Calculated properties

- Ru(acac)3 on the Zn-covered Ru(0001) surface (Zn coverage 15.7 nm⁻²), 1.59 nm² cell, acac: acetylacetonate: rev-vdW-DF2 r<sub>max</sub>(C–C), adsorbate-internal bonds 1.51 Å, longest Ru-O bond length in the adsorbate 2.02 Å, longest C-O bond length in the adsorbate 1.29 Å
- rutile GeO2 in P42/mnm, Ga on Ge's site, charge 0, spin 1/2, about Cs symmetry, nucleus: O with 3 Ge at 1.87 to 1.93 Å, 2.6 Å from the atom with the most spin, mean of 2 alike: r2SCAN on HSE06 geometries (remark: in a test radical the isotropic part was over 25% off the all-electron value) isotropic ¹⁷O hyperfine constant A<sub>iso</sub> -3.50 MHz, electron–nuclear dipolar coupling constant T for ¹⁷O (A∥ = A<sub>iso</sub> + 2T) -6.12 MHz
- Pd_4 on β-Si<sub>3</sub>N<sub>4</sub>(10-10) (4.5 NH<sub>2</sub> nm⁻² and 4.5 NH nm⁻²), unreacted with the surface: r2SCAN+rVV10 (remark: this method missed its lab check; the flat form isn't level) E<sub>upright</sub>/heaped − E<sub>flat</sub> -0.21 eV
- gaseous W(CO)5(PH3), name: pentacarbonyl(phosphine)tungsten: binary-encounter-Bethe (BEB) theory on G0W0 levels//ωB97X-D3(BJ) (remark: not checked against measurements) peak total electron-impact ionisation cross-section 26.3 Å², electron energy at the peak of the ionisation cross section 80 eV
- gaseous BMe2(OtBu), name: (tert-butoxy)dimethylborane: CCSD(T)//ωB97X-D3(BJ) (remark: not checked against measurements) vertical ionization energy 10.05 eV, IP_ad 9.29 eV
- amorphous Ga-Zn oxide (Ga:Zn = 5:1), Ga atom (with a share of the trapped electrons; neighbours O at 1.90, 1.95 and 1.96 Å; nearest metal Ga at 2.57 Å; 1.74 Å from the defect) at an O vacancy holding one H (charge -1; as H on metal; the missing O was bonded to 3 Ga; nearest metals Ga at 1.6 Å, Ga at 1.7 Å, Ga at 2.2 Å, Ga at 3.2 Å and Ga at 3.3 Å): r2SCAN ΔSCF (remark: not checked against measurements; a learned potential made the glass; metals trap two of the electrons; without the cell's charged background, about 0.2 eV higher per unit of positive charge) Ga 2p core-level binding energy shift relative to the Ga average in the defect-free film -0.47 eV
- O vacancy near the Al<sub>2</sub>O<sub>3</sub>/As-terminated GaAs(001) interface, 2.5 Å into the amorphous Al2O3 from interface 1, the upper As-terminated (001) face of GaAs against Al2O3, total charge +1, reaction: H in the O vacancy → the vacancy + H on a nearby anion: r2SCAN + harmonic transition-state theory (remark: one path at one site in one model; only H's modes are counted; no tunnelling; not checked against measurements) hydrogen/deuterium rate ratio of the forward reaction at 125 °C 1.7, hydrogen/deuterium rate ratio of the forward reaction at 400 °C 1.5
- glassy GeS<sub>2</sub>, reaction S-S + HCl → S-Cl + H-S of one molecule with one S-S bond, at one 2.06 Å bond picked as typical, with the attacked S bonded to 1 S and 1 Ge, and the leaving S to 1 S and 1 Ge at an angle of 95° to the bond: r2SCAN+rVV10 (remark: barely checked against measurements; a learned potential made the glass; other bonds change too; probably about 0.2 eV too low, to judge by coupled cluster on molecules; the highest of 2 saddles) barrier height ΔE‡ relative to the infinitely separated molecule and glass 1.35 eV, barrier height from the molecule's lowest-energy configuration adjacent to the bond 1.48 eV
- Br/GaAs(110) with 1.5 Br atoms nm⁻² adsorbed on the originally clean surface, removal of one surface atom as GaBr(g), 1.35 nm² cell: rev-vdW-DF2//r2SCAN+rVV10 (remark: not checked against measurements; an upper bound) minimum removal energy over the sites sampled, any ligands coming from the surface 1.93 eV
- antipolar Pbca-Hf<sub>0.25</sub>Zr<sub>0.75</sub>O<sub>2</sub> with 6.25% of the host cations replaced by strontium and 3.12% of the oxygen sites left vacant to compensate, stress-free, one quasi-random Zr23Hf7Sr2O62 cell: r2SCAN+rVV10 effective coordination number of Sr 6.1, average bond distance of Sr to its bonded neighbors 2.466 Å, effective coordination number of Zr 6.5, average bond distance of Zr to its bonded neighbors 2.140 Å, effective coordination number of Hf 6.7, average bond distance of Hf to its bonded neighbors 2.128 Å
- H interstitial in amorphous In-Nb-O (In:Nb = 5:1), mean over sites, Fermi level at the conduction band minimum, against ½H2: r2SCAN (remark: a learned potential made the glass; not checked against measurements; single trapped electrons weren't searched, and may be lower in hybrids; some of its traps are shallow in r2SCAN, and may ionise in a larger cell) ΔE<sub>f</sub> (charge -1) 0.55 eV
- Sc-site P at the commensurate Al<sub>3</sub>Sc(111)/TiN(111) heterointerface, N-terminated on the TiN side, substituting on the most open Sc site, one solute atom per 0.87 nm², matched at 1:4 surface cells, rotated by 0°, TiN strained by -3.4% and -3.4%: r2SCAN (remark: not checked against measurements; an idealized interface, with no sites tried inside the TiN) energy change on moving the solute from a substitutional site in bulk Al<sub>3</sub>Sc to the segregation site -0.77 eV
- Ge(100)-(2×1), with one H on each dimer atom, after adsorbing 0.8 HCl per nm², 1.28 nm² cell: r2SCAN+rVV10 (remark: a rebuilt layer, which a real surface needn't reach) ⟨q<sub>Bader</sub>⟩, added Cl, CN_Ge = 1 -0.57 e, ⟨d(Cl–Ge)⟩ for added Cl bonded to 1 Ge 2.191 Å
- α-cristobalite SiO2(101) with 4.9 single silanols per nm², reaction O-Mn(EtCp)* + NH3 → O-Mn(NH2)* + EtCpH (co-reactant's ligand exchange; following O-H* + Mn(EtCp)2 → O-Mn(EtCp)* + EtCpH; the grafted Mn is bonded to one O and one OH of the surface), 1.63 nm² cell: transition-state theory on HSE06-D3(BJ)//r2SCAN+rVV10 (remark: r2SCAN+rVV10 missed its lab check on barriers; a lower path may exist) log10 of the surface reaction rate constant in s⁻¹, starting from the adsorbed state, at 400 °C 2.8
- oxygen interstitial close to the amorphous Al<sub>2</sub>O<sub>3</sub>/amorphous In<sub>3</sub>GaZn<sub>2</sub>O<sub>8</sub> interface, 2.4 Å into the amorphous In3GaZn2O8 from interface 1, bonded to 2 Ga + 1 O at charge +2, bonded to 2 Ga + 1 Zn at charge -2: HISS (remark: one site in one model; the defect moves or rebonds away from this site; the same calculation in HSE06 missed its lab check) Fermi level above the amorphous In<sub>3</sub>GaZn<sub>2</sub>O<sub>8</sub> VBM at which charge states +1 and 0 have equal formation energy 1.54 eV
- Mo(CO)6 on chlorine-terminated monoclinic HfO2(-111) with terminal and bridging Cl densities of 2.3 and 6.9 per nm², not dissociated, surface concentration 0.76E14 cm-2: rev-vdW-DF2//r2SCAN+rVV10 (remark: not checked against measurements) E<sub>ad</sub> (negative values indicate attraction to the surface) -0.39 eV
- zirconium silicate (ZrSiO<sub>4</sub>) in I4<sub>1</sub>/amd, F-for-O substitution (F<sub>O</sub>), net spin 0 μB at charge +1 and 1 μB at charge 0: DD-r2SCAN + one-dimensional multiphonon theory with HSE06 coupling (remark: one charge is never the lowest (negative U); the carrier changes its orbital on the way; from an extrapolated curve; near or past the s-wave limit, so it only shows fast capture; such values missed their lab check badly, and real capture can be far faster) direct MPE electron capture cross section at 300 K (initial charge +1) 2.3e-13 cm²
- amorphous In-Ga-Zn-O (In:Ga:Zn = 4:1:1), O atom (bonded to 3 In and 2 Zn at 2.05 to 2.61 Å), defect-free, quenched sample 5: r2SCAN with semicore states (remark: such values missed their lab check; a learned potential made the glass) oxygen-17 quadrupolar coupling C_Q -1.82 MHz
- gas-phase dissociation Mg(OiPr)2 → Mg(OiPr) + OiPr: ωB97M-V//ωB97X-D3(BJ) (remark: not checked against measurements) bond dissociation energy (BDE) at 0 K 4.13 eV
- GaF<sub>3</sub>(01-12) + 1 GaF<sub>3</sub> unit, reaction Ga(HCOO)2* + F* + HCOOH(g) → Ga(HCOO)3* + HF(g) at the added Ga atom (originally bonded to 6 F), 2.01 nm² cell: r2SCAN+rVV10 (remark: not checked against measurements; a state is an ion pair, not a neutral adsorbed molecule; a state may be metastable) reaction energy for uptake of the ligand -0.02 eV
- dissociation of adsorbed CH<sub>2</sub>CC into adsorbed CHCC and H on the Co/Si-terminated CoSi<sub>2</sub>(110) surface: RPBE//rev-vdW-DF2 barrier height from the adsorbed reactant to the transition state 0.86 eV
- bare (110) surface of rutile SnO<sub>2</sub>, etch step *SnF2 + HF(g) → *SnF2-F + H (on 1 O) (HF splitting its H-F bond; once the site has reacted with 2 HF), 1.29 nm² cell: HSE06-D3(BJ)//r2SCAN+rVV10 (remark: sensitive to the slab's thickness) calculated initial thin-slab band gap including surface states 2.41 eV, pre-reaction highest occupied energy level of the slab with respect to vacuum -8.68 eV, slab conduction band minimum (CBM) including surface states, relative to vacuum, before reaction -6.27 eV, calculated E<sub>LUMO</sub> − E<sub>HOMO</sub> of the reacted thin slab (surface states counted, any gas product removed) 2.21 eV, highest occupied energy level of the slab relative to vacuum after the reaction step and removal of any gaseous product -8.62 eV, E<sub>LUMO</sub> − E<sub>vac</sub> of the slab (after the step, any gaseous product desorbed) -6.41 eV
- otherwise Cl-passivated Si(001)-(2 × 1) surface, reaction B(CH3)3(g) → B(CH3)2* + CH3* (dissociative adsorption) at the two atoms of one dimer (bare Si and bare Si), 2.36 nm² cell: RPBE//r2SCAN+rVV10 (remark: r2SCAN+rVV10 missed its lab check on barriers) activation energy from the adsorbed state 0.47 eV, ΔE‡ relative to separated reactants 0.84 eV, reverse barrier 1.89 eV, overall reaction barrier, taken as the largest uphill energy difference from any earlier to any later state 0.84 eV
- α-Al2O3 in R-3c, Ga on Al's site next to La on Al's site, charge +1, spin 1/2, about C1 symmetry, nucleus: Al with 6 O at 1.85 to 1.98 Å, 1.87 Å from the atom with the most spin: HSE06 ²⁷Al C<sub>Q</sub> -2.10 MHz, electric field gradient asymmetry parameter 0.66, spin-up minus spin-down electron count in the atom's Voronoi cell -0.006 electrons, N<sub>s</sub>↑ − N<sub>s</sub>↓ in the atom's PAW sphere -0.002 electrons, p-orbital spin population in the atom's PAW sphere -0.003 electrons, d-projected spin magnetization within the atom's PAW sphere -0.001 electrons
- (Li, In)-codoped ZnO in the rocksalt structure (16.7% and 16.7% of cation sites, respectively), stress-free, one quasi-random Zn32Li8In8O48 cell: LDA (remark: the same calculation in HSE06 missed its lab check) calculated bandgap energy (counting any defect levels) 1.1 eV
- ZrC in Fm-3m, Bi migration by the vacancy mechanism, on C's site, paired with a vacancy of C: r2SCAN (remark: this method missed its lab check) Q at fixed vacancy concentration 3.42 eV
- gaseous AlMe2(NiPr2), name: (diisopropylamido)dimethylaluminium: binary-encounter-Bethe (BEB) theory on Hartree-Fock orbitals with an ωB97M-V threshold (remark: this method missed its lab check) peak total electron-impact ionisation cross-section 27.0 Å²
- vapor-phase SiHCl insertion into a bond of SiCl<sub>4</sub> producing SiHCl<sub>2</sub>SiCl<sub>3</sub>: transition-state theory with Eckart tunneling on r2SCAN-D4//ωB97X-D3(BJ) (remark: the same calculation in ωB97M-V missed its lab check on rates; may be far slower at low pressure) common logarithm of the high-pressure limiting rate coefficient in cm³ molecule⁻¹ s⁻¹ at 100 °C -14.1, common logarithm of the high-pressure limiting rate coefficient in cm³ molecule⁻¹ s⁻¹ at 200 °C -14.1, common logarithm of the high-pressure limiting rate coefficient in cm³ molecule⁻¹ s⁻¹ at 300 °C -14.1, common logarithm of the high-pressure limiting rate coefficient in cm³ molecule⁻¹ s⁻¹ at 400 °C -14.0
- GaN:B (P63mc, [B] = 1.2×10²¹ cm⁻³, 2.78% of Ga sites), periodic array of neutral dopants, at the undoped r2SCAN lattice, site symmetry 3m: r2SCAN (remark: not checked against measurements) mean nearest-neighbour distance of boron 1.675 Å, smallest interatomic separation between B and its nearest neighbors (NN) 1.662 Å, d<sub>max</sub>(B–NN) 1.679 Å, shift of B away from its nominal lattice site 0.01 Å, average first-shell distance around the replaced atom in the undoped lattice 1.948 Å
- β-gallium oxide in C2/m, Ti–Li complex (Ti<sub>Ga</sub>–Li<sub>Ga</sub>), charge +1, spin 1, on the Ga site with 4 O at a mean 1.84 Å and the Ga site with 6 O at a mean 2.00 Å, about C1 symmetry, nucleus: O with 3 Ga at 1.85 to 2.01 Å, 2.48 Å from the atom with the most spin: HSE06 isotropic ¹⁷O hyperfine constant A<sub>iso</sub> -18.0 MHz, electron–nuclear dipolar coupling constant T for ¹⁷O (A∥ = A<sub>iso</sub> + 2T) -12.3 MHz, ¹⁷O nuclear quadrupole coupling e²Qq/h 3.25 MHz, electric field gradient asymmetry parameter 0.11, spin-up minus spin-down electron count in the atom's Voronoi cell 0.139 electrons, N<sub>s</sub>↑ − N<sub>s</sub>↓ in the atom's PAW sphere 0.005 electrons
- N on O's site near the interface of amorphous SiO2 on amorphous InGaZnO4, 2.5 Å into the amorphous InGaZnO4 from interface 1, at a site bonded to 1 Ga + 1 In + 1 Zn: r2SCAN (remark: one site in one model; a metastable level in HSE06; the glass itself may hold the carrier; includes a wider rearrangement of the stack; not converged with the cell's size; the same calculation in HSE06 missed its lab check) Fermi level above the amorphous InGaZnO<sub>4</sub> VBM at which charge states +2 and +1 have equal formation energy 1.46 eV, Fermi level above the amorphous InGaZnO<sub>4</sub> VBM at which charge states +1 and 0 have equal formation energy 0.44 eV
- dissociation of adsorbed CH<sub>3</sub>CH<sub>2</sub>CH<sub>3</sub> into CH<sub>3</sub>CHCH<sub>3</sub>* and H* on Al-terminated Ni<sub>2</sub>Al<sub>3</sub>(10-11): RPBE//rev-vdW-DF2 (remark: not checked against measurements) reaction energy relative to isolated adsorbed species, without coadsorbate interactions -0.14 eV